DFT results

With DFT-PBE, we obtain for Cd1 Er4 Ni1 (space group F$\bar{4}$3m) a cell volume per atom of 24.8 A^3/atom.

With DFT-PBE, we obtain for C3 N1 Ti4 (space group R$\bar{3}$m) (biaxial ε$_∥$ = -1%, (0001) plane) a computed energy band gap of 0.00 eV.

Calculations on Sc2Cd3SnO8 (space group Cm) (+3% uniaxial strain along [001]) with revTPSS yield a CBM effective mass of 0.30 m0.

With PET-OMat-S (machine-learned potential), we obtain for Ga2 In1 P2 Sb1 (space group Imm2) a Voigt–Reuss–Hill shear modulus of 30.55 GPa, a VRH Young's modulus of 77.67 GPa, an isotropic Poisson ratio (VRH) of 0.271, a Vickers hardness (empirical model) of 4.613 GPa, an aggregate compressional wave velocity V$_P$ of 4.513 km/s and an aggregate shear-wave velocity V$_S$ of 2.528 km/s.

Calculations on rammelsbergite (NiAs$_2$) (space group Pnnm) (biaxial ε$_∥$ = +0.8%, (001) plane) with MACE-MPA-0 (machine-learned potential) yield a strain energy per atom of 0.914 meV per atom and an average in-plane stress (σ$_{xx}$ + σ$_{yy}$)/2 (tensile > 0) of 1.081 GPa.

Calculations on Cd1 Pb1 Se1 Te1 (space group R3m) (biaxial ε$_∥$ = -1%, (0001) plane) with DFT-PBE (remark: doubtful: the gap is so narrow that the bands may be crossed or inverted) yield a computed energy band gap of 0.08 eV.

Calculations on M'-YTaO4 (space group P2/c) (-3.6% biaxial strain in the (001) plane, other dimensions held) with DFT-PBEsol yield a CBM effective mass of 1.72 m0.

Calculations on layered perovskite Sr$_2$TiO$_4$ (uniaxial ε_[100] = +2%, ε$_⊥$ = 0) with DFT (LDA) yield a strain energy per atom of 4.235 meV per atom and a uniaxial stress (tension positive) of 5.331 GPa.

Calculations on Ge1 O4 Si1 (space group P2) with SevenNet-l3i5+D3(BJ) (machine-learned potential) yield a cell volume per atom of 13.1 A^3/atom.

With DFT-PBEsol, we obtain for Fe1 Mn1 Pd1 Pt1 (space group Pmmm) (remark: not the ground state) a ρ of 12.49 g/cm3, an average nearest-neighbor distance ⟨d$_{NN}$⟩ of 2.657 angstrom, a unit-cell edge length a of 3.627 angstrom, a b of 3.885 angstrom, a lattice parameter c of 3.890 angstrom and a mean Pd-site bond distance (CN = 12) of 2.688 angstrom.

Calculations on Ga4TeSe2S (space group P3m1) (P3m1 order with 0% unlike pairs) with SevenNet-0+D3(BJ) (machine-learned potential) yield a cell volume per atom of 25.0 A^3/atom.

Calculations on Ga1 In4 N8 Sc3 (space group P3m1) (with the lattice vectors of In$_4$GaAl$_3$N$_8$) with DFT-r2SCAN yield an average nearest-neighbor distance ⟨d$_{NN}$⟩ of 2.017 angstrom and a mean Sc-site bond distance (CN = 4) of 2.024 angstrom.